When Co3Si in I4/mmm is calculated with optB86b-vdW, the net moment is 0.60 μB per atom.